DFT results

With HSEsol, we obtain for VMoIrRh in Pmmm (remark: without LO-TO splitting) a highest-frequency Γ mode without LO–TO splitting of 243 cm-1.